Simulation summary

- KRhO₂ (R3̄m, No. 166): r²SCAN volume 13 Å³/atom
- UHfN₂ (P4₂/mmc, No. 131): r²SCAN energy of formation -1.7 eV/atom